{"formula": "clean β-Si3N4(0001) surface", "case": "band of the C-C stretch of CH3 bonded to C (mixed with the rock of CH3 bonded to C; the highest in wavenumber of 3 such; 4 modes per cell) at the reacting site after the step Hf(NEtMe)4 → Hf(NEtMe)3* + NEtMe*, in-plane cell area of 1.5 nm²", "xc": "PBEsol", "remark": "the product may have lower forms", "average interatomic distance in the bonds that stretch [Å]": 1.522}
{"formula": "SiO2(101) (α-cristobalite, 4.9 single silanols/nm²)", "case": "band of the O-H stretch of hydrogen-bonded OH bonded to Si (the higher in wavenumber of 2 such; one mode per cell) at the reacting site after the step O-H* + Mo(NMe2)4 → O-Mo(NMe2)3* + HNMe2, in-plane cell area of 1.6 nm²", "xc": "r2SCAN+rVV10", "remark": "the product may have lower forms", "average interatomic distance in the bonds that stretch [Å]": 0.976, "Cartesian interatomic force constant along the bond [eV/Å²]": 43.6, "hydrogen-bonding distance r(H···O) [Å]": 2.04}
{"formula": "hydroxylated alpha-Al2O3 (0001) carrying 15.3 × 10¹⁴ bridging OH/cm²", "case": "band of the antisymmetric Hf-O stretch of O bonded to two Al and Hf (mixed with the skeletal bend at Al bonded to six O; the higher in wavenumber of 2 such; one mode per cell) at the reacting site after the step O-H* + (O)2HfCl2* → (O)3HfCl* + HCl (earlier: HfCl4 binds at O-H and loses Cl as HCl, then the grafted group loses Cl as HCl to another O-H), in-plane cell area of 1.4 nm²", "xc": "r2SCAN+rVV10", "remark": "the product may have lower forms", "average interatomic distance in the bonds that stretch [Å]": 1.914, "Cartesian interatomic force constant along the bond [eV/Å²]": 24.0}
{"formula": "amorphous InGaZnO4 with 6.9 OH/nm²", "case": "band of the O-H stretch of OH bonded to Ga (one mode per cell) at the reacting site before the step O-SiH2(NEt2)* + H2O → O-SiH2(OH)* + HNEt2 (earlier: SiH2(NEt2)2 binds at O-H and loses NEt2 as HNEt2), in-plane cell area of 1.2 nm²", "xc": "r2SCAN+rVV10", "remark": "one small patch, and a learned potential made the glass", "average interatomic distance in the bonds that stretch [Å]": 0.963, "Cartesian interatomic force constant along the bond [eV/Å²]": 49.8}
{"formula": "H/Si(001)-(2×1)", "case": "band of the Sn-H stretch of SnH bonded to three Si (one mode per cell) at the reacting site before the step H* + H* → H2(g) (at neighbouring atoms of two dimers in one row (Si-H and Sn-H)), in-plane cell area of 2.4 nm²", "xc": "PBEsol", "average interatomic distance in the bonds that stretch [Å]": 1.721}
{"formula": "adsorbate-free Mo(110)", "case": "band of the symmetric Mo-C stretch of CH3 bonded to three Mo (one mode per cell) at the reacting site after the step Pt(MeCp)Me3 → Pt(MeCp)Me2* + Me*, in-plane cell area of 1.1 nm²", "xc": "r2SCAN+rVV10", "remark": "other bonds also changed, which the equation doesn't show; the product may have lower forms", "average interatomic distance in the bonds that stretch [Å]": 2.377, "Cartesian interatomic force constant along the bond [eV/Å²]": 3.2}
{"formula": "Ru(0001), with a quarter layer of O in hcp hollows (2×2)", "case": "band of the Ru-O stretch of O bonded to C and three Ru (2 modes per cell) at the reacting site after the step MeOH → OMe* + H* (MeOH dissociates at a bond to H), 1.0 nm² cell", "xc": "PBEsol", "remark": "the product may have lower forms", "average interatomic distance in the bonds that stretch [Å]": 2.127}